Calculated properties

Crystal & Space group & Case & Theory & Remark & Result \\
\hline
monoclinic ZrO$_{2}$ & P2$_{1}$/c, #14 & substitutional Co impurity at the Zr site, charge +2, spin 5/2, about C1 symmetry, nucleus: Co with 6 O at 1.73 to 2.18 Å, part of the defect and with the most spin & HSE06 & not checked against measurements; a lower, rearranged state exists; the ground state is unsure & quadrupolar coupling constant C$_{Q}$ of ⁵⁹Co 145 MHz; η 0.51 \\
bulk ZnTe (F-43m) in which Al substitutes for 6.25% of the Zn (N_Al = 1.1×10²¹ cm⁻³) & - & without spin-orbit coupling, r2SCAN+rVV10 cell size and shape kept as before doping, periodically spaced neutral dopants & LAK on r²SCAN geometries & the same calculation in HSE06 missed its lab check & optical bandgap increase with E$_{F}$ raised rigidly in the undoped host bands to give the same electron count 0.635 eV; rigid-band electron optical effective mass of the undoped host at equal carrier density 0.290 mₑ; unscreened free-carrier plasma energy from rigid filling of the undoped host's conduction bands to the same electron concentration 2.30 eV \\
RhCl(CO)$_{2}$ adsorbed on Rh(211) with an Cl precoverage of 5.6 nm⁻² & - & cell cross-section 1.07 nm^2 & rev-vdW-DF2 & this method missed its lab check on clean surfaces; the layer rearranges into a higher form than its reference, and a lower one may exist; an adsorbed state may be short-lived; it may split as it lands & ΔE$_{ads}$ relative to the clean surface (positive = weaker adsorption) 1.23 eV \\
amorphous In-Zn mixed oxide with a molar In-to-Zn ratio of 1:1 & - & Zn atom (with a share of the trapped electrons; neighbours O at 1.97, 1.97 and 2.03 Å; nearest metal Zn at 2.77 Å; 1.75 Å from the defect) at an O vacancy with one H 2.3 Å away (charge -1; as H on metal; the missing O was bonded to 1 In and 3 Zn; the metals nearest to the vacant site are In at 1.5 Å, Zn at 1.7 Å, Zn at 1.9 Å, Zn at 2.4 Å and Zn at 3.4 Å) & r2SCAN & such values missed their lab check; a learned potential made the glass; it may ionize in a larger cell; metals trap two of the electrons, and in HSE06 such forms are almost never as stable as charge +1 & nuclear quadrupole coupling constant C_Q of ⁶⁷Zn -14.8 MHz; quadrupole asymmetry parameter η 0.28 \\
Cu at a Si site of the coincidence interface joining the (110) face of tetragonal MoSi$_{2}$ to the (110) face of bcc Ta & - & A = 1.06 nm² per solute, coincidence lattice of 3:7 surface meshes, azimuthal rotation 24.7°, Ta strained by 1.4% and -3.1% & r2SCAN & this method missed its lab check; an idealized interface, with no sites tried inside the Ta; the conductor would break within itself first & Rice-Wang embrittlement energy per solute atom, signed negative for embrittlers and positive for cohesion enhancers, solute ending up on the Ta fracture surface -0.02 eV; ΔW$_{sep}$ per unit area, solute staying with the Ta slab on separation 0.00 J/m2 \\
bare AlN(10-10) & - & surface Al atom (bonded to 3 N, and to F of the adsorbate; 0.8 Å below the adsorbate-free surface's top heavy atom; one of 3 alike) beside reacted F2 (split into 2 × F (on Al)), coverage 1.08 per nm² & r²SCAN ΔSCF on r²SCAN+rVV10 geometries & its lab check passed, but had no case like this; its calibration, in a metal, may not carry over; other products may be lower & E$_{B}$(Al 2p3/2) (adsorbate-free surface E$_{vac}$ = 0, calibrated to one experimental line) 78.17 eV \\
aqueous Si(SiH$_{3}$)$_{3}$–Cl + H2O reaction (Si–Cl cleavage, cluster model of Si following a halogen etch) & - & 1 further explicit water, in pure water, direct path with no adduct & ωB97M-V/SMD//B3LYP-D4 & this method missed its lab check; no saddle was found, so a constrained structure stands in for it & Gibbs energy at 25 °C of the activated complex (forming Si···O, breaking Si···Cl, transfer of H) minus that of the isolated reactants 84.3 kJ mol⁻¹ \\
zinc-blende GaAs & F$\bar{4}$3m, #216 & Ti interstitial defect, charge +1, spin 3/2, about Td symmetry, nucleus: Ti with 4 Ga at 2.63 Å and 6 As at 2.85 Å, part of the defect and with the most spin & PBEsol on HSE06 geometries & transition-metal guests' couplings missed their lab check; the orbital term is left out, and may be large & ⁴⁷Ti anisotropic hyperfine coupling b (A∥ = a + 2b) 0.00 MHz \\